First-principles data

r2SCAN+U predicts that beta-NaFeO2-type lithium iron(III) oxide (at 300 K) has a frequency below which heat is carried in 100 nm grains (50%) of 98 cm-1 and a frequency below which heat is carried in 100 nm grains (90%) of 205 cm-1.